## ordered Mg₀.₂₅Zn₀.₇₅O(100) surface (I4/mmm), 10.6 Å slab
r2SCAN+D4 results
ionization potential: 4.91 eV

## TlBeBr₃(001) surface (C2/m), 21.7 Å slab
DFT-PBEsol results
ionization potential: 6.52 eV

## NaHS (R3m), (11-20) surface, 6.6 Å film
DFT-r2SCAN results
ionization potential: 5.57 eV

## Cs2CaF4 (I4/mmm), (001) surface, 14.7 Å film
HSEsol results
ionization potential: 7.36 eV

## GaAl4PAs4 (Imm2), (100) surface, 8.0 Å film
DFT-PBEsol results
ionization potential: 5.39 eV

## ScSe₂, thin (001)-oriented layer, ~10 Å thick
DFT (LDA) results
ionization potential: 5.35 eV

## InAl3As2Sb2 (R3m), (11-20) surface, 8.5 Å film
DFT-r2SCAN results
ionization potential: 5.23 eV

## SnMgK₂Te₄(100) surface (I-42m), 17.1 Å slab
PBEsol+D3(BJ) results
ionization potential: 5.51 eV

## Pt₂MnSe₆, isolated sheet
DFT-r2SCAN results
ionization potential: 5.70 eV

## RbFr₄Br₅(010) surface (Immm), 14.5 Å slab
sX-LDA results
ionization potential: 6.38 eV

## RbKAuAs (Ama2), (110) surface, 4.9 Å film
vdW-DF3-opt1 results
ionization potential: 2.58 eV

## ordered InP₀.₅As₀.₅(100) surface (Pmn2₁), 4.2 Å slab
DFT (LDA) results
ionization potential: 5.38 eV

## ordered NiSe₁.₅S₀.₅, isolated sheet
WC results
ionization potential: 5.16 eV

## InLaOSe₂(100) surface (P4/nmm), 4.1 Å slab
HLE17 results
ionization potential: 6.67 eV

## Cd2Zn2Se3Te (R3m), (11-20) surface, 10.5 Å film
DFT-HSE06 results
ionization potential: 5.98 eV

## HgCu₂GeS₃Te(010) surface (Cm), 11.9 Å slab
BEEF-vdW results
ionization potential: 5.68 eV

## Sr₂SiO₄(001) surface (Fddd), 6.4 Å slab
HISS results
ionization potential: 7.43 eV

## LiNaTe(100) surface (Pnma), 11.4 Å slab
TPSS results
ionization potential: 5.41 eV

## Sb₆STe₈ (Cm), isolated sheet, N = 2 layers
MS0 results
remark: doubtful
ionization potential: 5.09 eV

## B1 AgCl(001) surface, 16.3 Å slab
TPSS results
ionization potential: 5.42 eV
experiment: AgCl (Fm-3m): ionisation energy = 6 eV (photoemission threshold)

## CaBa₂S₃(100) surface (Immm), 6.4 Å slab
DFT-PBEsol results
ionization potential: 3.57 eV

## CuNaF₃(001) surface (Pnma), 10.7 Å slab
HSE12s results
ionization potential: 8.77 eV

## CuMg₂As₂O₈(001) surface (P-1), 18.6 Å slab
r2SCAN+D3(BJ)-ATM results
ionization potential: 7.59 eV

## Pb3CdS2Se2 (R-3m), (11-20) surface, 10.4 Å film
DFT-PBEsol results
ionization potential: 4.71 eV